r2SCAN+SOC gives CsPo (P6₃/mmc, #194) (remark: doubtful: it includes the strain energy of another functional's geometry) an energy relative to the Pbam structure of -5.450 meV/atom.